Simulation summary

| Formula | Space group | Functional | Result |
|---|---|---|---|
| Ag2CdBr2I2 | P1 | DSH | calculated smallest direct gap 4.142 eV |
| monoclinic CdGa4Sb4Se | Cm | HSE | mean electron mass 0.04 electron masses |